formula, case, method, remark, result
α-cristobalite SiO2(101) with 4.9 F atoms per nm², "ligand transfer F* + HBr → Br* + HF, which hands Br to a top Si atom (originally bonded to 3 O and 1 F), 1.63 nm² cell", RPBE//r2SCAN+rVV10, r2SCAN+rVV10 missed its lab check on barriers, "activation energy from the adsorbed state 1.80 eV; relative energy of the transition state, with the separated reactants as zero 1.90 eV; activation energy of the reverse reaction, measured from the adsorbed products 1.23 eV; overall barrier including desorption (largest rise from any state to a later one) 1.90 eV"
AlN(10-10) with one NH2 adsorbed at each top-layer Al site and one H at each top-layer N site, "Mg atom (in C5H5Mg; bonded to 3 C, and to 2 N of the surface) of the adsorbed product of the step N-H* + MgCp2 → N-Mg(C5H5)* + CpH, coverage 1.08 per nm²", PBEsol ΔSCF on r2SCAN+rVV10 geometries, not checked against measurements; the product may have lower forms, core-level Mg 2p3/2 binding-energy shift relative to Mg bonded to 10 C in gaseous MgCp2 -1.86 eV